DFT results

orthorhombic Ba₄SO₃ (Cmce) / HSE06 / mixing energy relative to BaO and BaS in the P63/mmc structure 110.2 meV atom⁻¹